Simulation summary

| formula | symmetry | functional | remark | calculated electronic band gap [eV] |
|---|---|---|---|---|
| Mn$_3$Ba$_2$As$_2$O$_2$ | I4/mmm | r2SCAN meta-GGA | not the ground state; doubtful: it relaxed to a cell whose proportions differ from the given one's by over 8% | 0.00 |